First-principles data

DFT-r2SCAN gives the (P_Si–P_Si) defect complex in hafnon (HfSiO4) (charge state 0, C1 symmetry) (remark: the structure may be metastable in r2SCAN) a mean P–O distance over 4 neighbors of the defect P with the shorter nearest-O distance of 1.539 angstrom, a mean P–O distance over 3 neighbors of the defect P with the longer nearest-O distance of 1.582 angstrom and a net μ_spin of 0 μ_B.